Simulation summary

Compound  Space group  System  Theory  Remark  Quadrupole coupling eQVzz/h of ¹¹B [MHz]  Net spin on the atom (in its Voronoi cell) [electrons]
h-boron nitride  #194  C-Be pair (C_N–Be_B), at the measured lattice, charge 0, spin 1, about C2v symmetry, nucleus: B with 3 N at 1.44 to 1.45 Å, 3.74 Å from the atom with the most spin, mean of 2 alike  r2SCAN on HSE06 geometries  the ground state is unsure  3.73  0.009